{"compound": "Mg3V2O8", "space_group": "Cmce", "system": "biaxially strained by +1.5% in the (100) plane", "method": "DFT (LDA)", "energy relative to the unstrained cell [meV/atom]": 3.708, "mean in-plane stress, positive in tension [GPa]": 3.565}